Within DFT (PBE), MgPt2In3 (R3m) is found to have a formation energy per atom of -0.54 eV/atom. Within DFT (PBE), Li₈ZrO₆ (R3̄) ([112̄0]–[11̄00] shear strain: +1.8%) is found to have a calculated minimum vertical band gap of 5.190 eV. Within DFT (PBEsol), HfN (P63/mmc) (-3% biaxial strain in the (0001) plane) is found to have a near-Fermi-level density of states (DOS, window half-width ≈ 0.2 eV) of 0.288 states/eV per atom. Within optB88-vdW, SnPt₂Te₆ (P3̄m1) (under uniaxial strain of -2.4% in the [0001] direction) is found to have a near-Fermi-level density of states (DOS, window half-width ≈ 0.2 eV) of 0.479 states/eV per atom, a strain-induced change in total energy of 1.807 meV per atom and a uniaxial tensile stress (negative in compression) of -0.874 GPa. TeMoO6 (P4/mmm) (at 2.5 GPa) was studied in DFT (PBE), where its near-Fermi-level density of states (DOS, window half-width ≈ 0.2 eV) equals 0.124 states/eV per atom. Within DFT (PBEsol), ordered Hf₀.₅Zr₀.₅O₂ (Pc) (uniaxial strain ∥ [001]: -2.4%, transverse dimensions constant) is found to have a strain-induced change in total energy of 8.594 meV per atom and a uniaxial tensile stress (negative in compression) of -10.19 GPa. MoSSe (P3̄m1) (under uniaxial strain of +4.5% in the [0001] direction) was studied in DFT-LDA, where its strain-induced change in total energy equals 3.709 meV per atom and its uniaxial tensile stress (negative in compression) equals 1.484 GPa. Within DFT (PBEsol), Na₆ZnSn₂ (C2/m) (+3.6% (010) biaxial strain, out-of-plane dimension fixed) is found to have an avg. NN distance rNN of 3.022 Å, a shortest Zn–neighbor distance in the first coordination shell of 2.593 Å and a longest Zn bond length in the first coordination shell of 2.593 Å. Within rev-vdW-DF2, ordered Mo₀.₇₅W₀.₂₅S₂ (Pmm2) (+1.6% (010) biaxial strain, out-of-plane dimension fixed) is found to have a calculated minimum vertical band gap of 1.312 eV. Within DFT (PBE), cubic lead zirconium oxide (fixed BaZrO₃ cell) is found to have a lowest zone-center optical phonon frequency (negative if imaginary) of -123.0 1/cm, a mean high-frequency relative permittivity of 6.829, a mean long-wavelength refractive index of 2.613 and a ne − no of 0.000. Experiment gives unstrained PbZrO3 (Pbam) an electronic permittivity of 4.8 and a refractive index of 2.2 (at 589 nm, greatest principal value). Within DFT-LDA, ordered Al₀.₈₇₅Ga₀.₁₂₅As (Pm) is found to have an orientationally averaged effective hole mass (harmonic average) of 0.212 mₑ. In4PSb3 (P-4m2) was studied in r2SCAN meta-GGA, where its Voigt–Reuss–Hill shear modulus equals 24.35 GPa, its Hill Young's modulus EH equals 62.53 GPa, its c11 equals 85.51 GPa, its c12 equals 21.92 GPa, its c13 equals 37.33 GPa and its c33 equals 70.00 GPa. Within DFT (PBEsol), TiOsP (P6̄2m) (-3% equibiaxial strain in (101̄0)) is found to have a strain-induced change in total energy of 38.07 meV per atom and a ⟨σ∥⟩ (tension positive) of -15.12 GPa. Within DFT (PBE), Mg2CuZnO4 (Amm2) is found to have a formation energy per atom of -1.74 eV/atom. Within SevenNet-l3i5 (machine-learned potential), half-Heusler VNiAs (F4̄3m) is found to have a V/N of 15.0 Å³/atom. W3S8 (Cmmm) was studied in DFT (PBE), where its V/N equals 20.8 Å³/atom.